First-principles data

Mg$_2$Si in P$\bar{6}$2m, neutral silicon vacancy (V$_\text{Si}$) (site 1 of 2), supercell of 54 atoms by DFT-r2SCAN → density of states N(E) averaged over approximately E$_F$ ± 0.4 eV 0.196 states/eV per atom
La$_8$Bi$_4$SbTe$_3$ in R$\bar{3}$m, neutral lanthanum vacancy (V$_\text{La}$) (next to 3 Bi and 3 Te), supercell of 32 atoms by DFT-PBEsol → density of states N(E) averaged over approximately E$_F$ ± 0.4 eV 0.315 states/eV per atom